formula & symmetry & case & method & result \\
\hline
AgMnTiS4 & Imma & +1.5% biaxial strain in the (001) plane & r2SCAN & longest distance from Mn to its first shell of neighbours 2.581 Å; strain normal to the (001) plane -2.374 % \\
Mn$_{2}$Co$_{3}$Si & Cmmm & biaxially strained by +1.5% in the (001) plane & PBEsol & longest distance from Mn to its first shell of neighbours 2.839 Å; strain normal to the (001) plane -1.556 % \\
Mn$_{3}$B$_{4}$ & Immm & - & r2SCAN & longest distance from Mn to its first shell of neighbours 2.363 Å \\
Mn$_{3}$Pt$_{5}$ & P2/m & biaxially strained by -0.5% in the (001) plane & PBEsol & longest distance from Mn to its first shell of neighbours 2.783 Å; strain normal to the (001) plane 0.379 % \\